[r2SCAN+rVV10] non-polar orthorhombic (Pbcn) HfO2 with Ce on 6.25% of the cation sites, clamped to the polar phase's (001) plane at 0% biaxial strain, in its own lowest orientation, one quasi-random Hf30Ce2O64 cell: average effective coordination number of Ce = 5.8, average bond distance of Ce to its bonded neighbors = 2.242 Å, average effective coordination number of Hf = 5.9, average bond distance of Hf to its bonded neighbors = 2.093 Å, average effective coordination number of O = 2.9, average bond distance of O to its bonded neighbors = 2.099 Å